{"formula": "C10H10AgN2S8", "sg": "P-1, no. 2", "xc": "DFT (LDA)", "remark": "doubtful: it includes the strain energy of another functional's geometry", "formation energy from the elements [eV per atom]": 0.0}
{"formula": "Fe3Pd3Pt2", "sg": "P-4m2, no. 115", "xc": "DFT-r2SCAN", "formation energy from the elements [eV per atom]": -0.2}